When SiMe4 adsorbed on Si0.5Ge0.5(100), with OH on each dimer's Si and H on its Ge, on alternate sides of the row (not dissociated, surface concentration 0.82E14 cm-2) is calculated with r²SCAN+rVV10 (remark: one random arrangement of the alloy), the shortest nonbonded distance from C of the adsorbed species to H of the substrate surface is 2.44 Å.